{"compound": "clean ruthenium (0001) surface", "system": "reaction toluidine → C7H8N* + H* (by N-H scission; toluidine = p-toluidine), 1.01 nm² periodic slab model", "method": "RPBE//r2SCAN+rVV10", "remark": "not checked against measurements", "reaction energy from the separated reactants to the adsorbed products, with the surface annealed [eV]": -0.75}
{"compound": "elementary step SiHCl2* + * → SiHCl* + Cl* on Cu(111)", "method": "rev-vdW-DF2", "remark": "this method missed its lab check", "activation barrier relative to the adsorbed reactant [eV]": 0.26}